First-principles data

Formula & Symmetry & measured & Theory & Heat of formation [eV atom⁻¹] \\
\hline
BaHgSe2 & #26 & - & r2SCAN, corrected for spin-orbit coupling & -1.37 \\
rhombohedral antimony triiodide & - & formation enthalpy = -100 kJ/mol (298 K) & MS2 & -0.33 \\
α-cadmium(II) sulfate & #31 & formation enthalpy = -933.5 kJ/mol (298 K) & MS2 & -1.38 \\
B20 manganese monosilicide & - & formation enthalpy = -14.48 kcal/mol, or -0.314 eV/atom (298 K) & AM05 & -0.61 \\
gadolinium cuprate & #139 & - & HSEsol & -2.81 \\
scandium(III) chloride & #148 & formation enthalpy = -925.1 kJ/mol (298 K) & rVV10 & -2.34 \\
manganese phosphorus trisulfide & #12 & - & r2SCANh & -0.73 \\
Ni3Sn-type Mg0.75Cd0.25 & - & formation enthalpy = -22 kJ/mol for Mg3Cd (D019) & optB88-vdW & -0.08 \\